Computed values

Compound & System & Method & Remark & Result \\
\hline
an O vacancy with added 2 H near the interface of Si4O5N2 on Si(001) & 0.6 Å into the amorphous Si4O5N2 from interface 1 & HSE06 & one site in one model; this method missed its lab check & isotropic part of the 29Si hyperfine tensor at the atom with the largest spin, charge state +1 -1063.5 MHz \\
Si vacancy near the interface of nitrided SiO2 on Si(110) & Δz = 2.7 Å into Si from interface 1, site with coordination 4 (all Si) & HSE06 & one site in one model; its rebonding leaves an atom further out short of a bond; this method missed its lab check & isotropic part of the 29Si hyperfine tensor at the atom with the largest spin, charge state +1 -261.7 MHz \\
Si vacancy near the SiO2/relaxed Si0.75Ge0.25(001) interface & 1.2 Å into the Si0.75Ge0.25 from interface 1, at a site bonded to 1 Ge + 1 O + 2 Si & HSE06 & one site in one model; its rebonding leaves an atom further out short of a bond; this method missed its lab check & isotropic part of the 29Si hyperfine tensor at the atom with the largest spin, charge state -1 -372.4 MHz \\
interstitial H atom close to the interface between SiO2 and 4H-SiC(11-20) & d = 2.2 Å from interface 1 into a-SiO2, bonding: 1 O (q = +1), 1 O (q = -1) & HSE06 & one site in one model; the defect moves or rebonds away from this site; the H stays a proton, with its electrons on the stack's own atoms; this method missed its lab check & isotropic part of the 29Si hyperfine tensor at the atom with the largest spin, charge state 0 -820.9 MHz \\
interstitial H near the interface of HfSiO4 on Si(001) & 0.1 Å into the Si from interface 1, the upper (001) face of Si against HfSiO4, bonded to 1 O at charge +1, bonded to 1 Si at charge -1 & HSE06 & one site in one model; its rebonding leaves an atom further out short of a bond; this method missed its lab check & isotropic part of the 29Si hyperfine tensor at the atom with the largest spin, charge state 0 -225.0 MHz \\
interstitial O atom near the interface of a HfO2 layer on Si(001) & 0.7 Å into the Si from interface 1, the upper (001) face of Si against HfO2, bonded to 2 Si at charge 0, bonded to 1 Hf + 2 Si at charge -2 & HSE06 & one site in one model; this method missed its lab check & isotropic part of the 29Si hyperfine tensor at the atom with the largest spin, charge state -1 -278.2 MHz \\
an O vacancy with 2 N in place of 2 O beside it near the interface of amorphous Al2O3 on amorphous SiO2 & 0.6 Å into the amorphous Al2O3 from interface 1 & HSE06 & one site in one model; this method missed its lab check & isotropic part of the 29Si hyperfine tensor at the atom with the largest spin, charge state -1 -831.6 MHz \\
O vacancy with 2 H atoms added near the interface between orthorhombic Hf0.5Zr0.5O2(100) and amorphous SiO2 & 5.7 Å deep in a-SiO2, measured from interface 1 & HSE06 & one site in one model; this method missed its lab check & isotropic part of the 29Si hyperfine tensor at the atom with the largest spin, charge state +1 -826.8 MHz \\